At the r2SCAN+rVV10 level, the 197Au Mössbauer spectrum of Fr3AuI6 in Immm shows an Au quadrupole splitting of 1.53 mm/s, a gold electric field gradient (Vzz) of 14.4 ×10²¹ V/m² and an Au-site field-gradient asymmetry parameter of 0.01.